Computed values

r²SCAN+rVV10 predicts that the reaction O-H* + MoCl5 → O-MoCl4* + HCl at a full inhibitor layer of ethanol (bound by EtOH + OH* → C2H5O* + H2O; 5.9 per nm²) on amorphous HfO2 with 6.7 OH per nm² (1.19 nm² cell) (remark: not checked against measurements; one patch of a glass that a learned potential made) has an overall energy change of reaction from isolated reactants to isolated products of -0.45 eV.
HSE06 ΔSCF on r²SCAN+rVV10 geometries predicts that a Cl atom (in BCl2; bonded to B, and to Si of the surface) of reacted BCl3 (split into BCl2 (on N and Si) and Cl (on Si)) on bare β-Si3N4(0001) (coverage 0.67 per nm²) (remark: not checked against measurements; the surface is metastable, as it has a lower form; other products may be lower) has a Cl 2p3/2 XPS chemical shift referenced to the Cl atom bonded to B in the free BCl₃ molecule of 0.02 eV.
PBE0-D3(BJ)//ωB97X-D3(BJ) predicts that the gas-phase dissociative electron attachment e⁻ + SnMeF → SnMe + F⁻ (remark: not checked against measurements) has a thermochemical reaction threshold ΔE(0 K) of 1.74 eV.
r2SCAN gives a Zn atom (bonded to 4 O; 3.55 Å from the defect) at interstitial H (charge -1; as H on metal; nearest metals Ga at 1.6 Å, Zn at 1.8 Å, Ga at 3.0 Å, Zn at 3.2 Å and Ga at 3.3 Å) in InGaZnO₄ (amorphous, low density, 5.24 g/cm³) (remark: not checked against measurements; a learned potential made the glass; usually not the lowest form at this charge; without the cell's charged background, about 0.2 eV higher per unit of positive charge; with the core hole its sign may differ) an initial-state Zn 1s core-level shift (CLS) from the mean Zn binding energy in the defect-free film of -0.04 eV and a defect-induced initial-state shift in the Zn 1s binding energy of the same atom of 0.03 eV.
HSE06 on r²SCAN+rVV10 geometries gives antipolar orthorhombic (Pbca) ZrO2 with Ce on 9.38% of the cation sites (stress-free, one quasi-random Zr29Ce3O64 cell) (remark: not checked against measurements) a computed bandgap energy (counting any defect levels) of 4.05 eV.
r2SCAN predicts that ordered B-for-Al substitution (1 per 8 Al sites) in AlN (P6₃mc, hexagonal) (wurtzite structure, neutral Al7BN8 cell of symmetry P3m1, in tension along [0001], other stresses relaxed) (remark: past the peak, where the crystal may have given way) has a dilatation at 9.1% applied strain in tension of 6.1 %.
r2SCAN gives a pair made of a B substitutional and an Au substitutional (B_{Si}–Au_{Si}) in diamond cubic Si (charge 0, Cs but nearly C3v symmetry, atom: the defect's B, with 3 Si and 1 Au as neighbours) (remark: the ground state's spin is unsure; a nearby empty level may soften the modes too much; another spin is lower in r2SCAN) a highest single-atom vibrational wavenumber with all other atoms frozen of 583 1/cm, a middle principal Einstein frequency of the atom with the rest of the lattice held fixed of 546 1/cm and a ν̃_E (softest axis, all other atoms fixed) of 417 1/cm.
ωB97M-V//ωB97X-D3(BJ) predicts that gaseous HfCpH (name: (cyclopentadienyl)hydridohafnium) (remark: a ground state's spin is unsure; spin-contaminated; a structure keeps a stray imaginary mode) has a cation relaxation energy (E_relaxed − E_neutral geometry) of -0.38 eV and an anion energy change on optimisation from the neutral molecule's geometry of -0.02 eV.